1. monoclinic K2Ga2As3 (P21/c, no. 14), uniaxial strain ∥ [100]: +1.5%: DD-PBE0 calculated energy gap 1.64 eV